Computed values

r²SCAN predicts that V diffusion along the Σ7 (21-30)[0001] symmetric tilt grain boundary in hcp Ru (remark: this method missed its lab check) has an energy of the substitutional V above the most stable state of V there of 0.00 eV, an energy of the pair of substitutional V and a vacancy on Ru sites above the most stable state of V there of 1.22 eV and an energy of the V interstitial or interstitialcy above the most stable state of V there of 1.25 eV.